HISS predicts that Ti on Ga's site with added H near the interface of amorphous Al2O3 on amorphous InGa3Zn2O8 (2.2 Å into the amorphous InGa3Zn2O8 from interface 1) (remark: one site in one model; one charge is only metastable; the glass itself may hold the carrier; the same calculation in HSE06 missed its lab check) has a Fermi level above the amorphous InGa₃Zn₂O₈ VBM at which charge states +1 and 0 have equal formation energy of 4.34 eV.